## monoclinic ZnRb2SbH in P2_1/m
r²SCAN+rVV10 results
hole effective mass along [010]: 0.41 m_0
m_h* (∥ c): 3.7 m_0
hole effective mass perpendicular to the bc plane: 26 m_0

## monoclinic Sc2TmNa3Se6 in C2/m
r²SCAN shifted to the HSE06 gap results
remark: 4f levels left out
calculated absorption onset energy minus bandgap: 0.75 eV
direct optical absorption onset E_onset at 10 μm⁻¹: 3.22 eV
coefficient of direct absorption for 589 nm light: 0.00 per μm
theoretical maximum power conversion efficiency of a 0.5 μm thick solar cell from direct absorption: 2.5 %